| Crystal | Space group | Theory | Result | expt. |
|---|---|---|---|---|
| orthorhombic MgCuP | Pnma, no. 62 | DFT-r2SCAN | modulus of elasticity in shear 55 GPa; elastic modulus (E) 140 GPa | - |
| orthorhombic CaClF (calcium fluorochloride) | Pnma, no. 62 | DFT-PBE | computed energy band gap 5.7 eV | - |
| α-PbO2-type manganese(II) fluoride | - | r2SCAN+U | B0 80 GPa | MnF2 (rutile, P42/mnm): bulk modulus 89.1 GPa (293 K, isothermal, Hill average of single-crystal constants, pulse ultrasonic) |
| monoclinic Fe7TiO12 | Cm, no. 8 | r2SCAN+U | computed energy band gap 0.5 eV | - |